Simulation summary

compound; symmetry; method; formation energy [eV atom⁻¹]
rhombohedral Ga₂BO₃F₃; R32, No. 155; DFT (r2SCAN); -2.6